Calculations on Ca2As2O7 (P21/c) with r²SCAN yield a density ρ of 3.82 g/cm^3 and an E<sub>coh</sub> of 4.94 eV per atom.
With r²SCAN, we obtain for the (02-21) surface plane of Na<sub>3</sub>CrGe<sub>12</sub>Te<sub>16</sub> (R3m) a surface energy of 0.24 J m-2.
With HSE06, we obtain for Mg<sub>3</sub>BiN (P6<sub>3</sub>/mmc) a calculated band gap of 1.17 eV.
With r²SCAN, we obtain for CsPt<sub>4</sub>Sn<sub>4</sub> (P4/mmm) (NM calculation) an average volume per atom of 22.4 A^3/atom.